DFT results

| Compound | Space group | Functional | Result |
|---|---|---|---|
| orthorhombic La$_{3}$Mg$_{4}$Ni$_{4}$ | Immm | r²SCAN | optical dielectric constant (real part, 633 nm) -7.2; imaginary part of the dielectric function at 633 nm 20 |
| triclinic CsNaFe$_{2}$Br$_{8}$ | P$\bar{1}$ | HSE06 | theoretical energy gap 2.98 eV |